Calculated properties

compound  functional  remark  minimum bond length from adsorbed-species iodine to surface niobium [angstrom]  minimum bond length from adsorbed-species iodine to surface silicon [angstrom]  shortest bond from adsorbate Si to surface Si [angstrom]  r_max(I–Si), adsorbate-internal bonds [angstrom]  Si–H bond length in the adsorbate [angstrom]
SiH2I2/NbSi2(10-12) (Si-terminated)  rev-vdW-DF2  an adsorbate has partly split; some starts fell apart, so it may be short-lived  3.00  3.12  2.35  3.12  1.49